Computed values

Rb2CuCl4 in Cmce, no. 64; PBE+D3; formation energy: -1.48 eV/atom
Bi2I4O13 in P212121; LDA; formation energy: -0.89 eV/atom
RbOs2O6 β-pyrochlore; rVV10; formation energy: -1.39 eV/atom
GaBr3 in P21/c, no. 14; vdW-DF-cx; formation energy: -0.77 eV/atom; vs measured: GaBr3 (phase not stated): formation enthalpy -386.6 kJ/mol (298 K)
Bi6Cu3S10I in Pnma, no. 62; PBE+D3; formation energy: -0.36 eV/atom
C15 TaCo2 in Fd-3m, no. 227; B3LYP; formation energy: 0.00 eV/atom
P-phase NaNbO3; HSEsol; formation energy: -2.65 eV/atom; vs measured: formation enthalpy -1315.9 kJ/mol (298 K)
KY(TeO3)2 in Pnma, no. 62; BLYP; formation energy: -1.94 eV/atom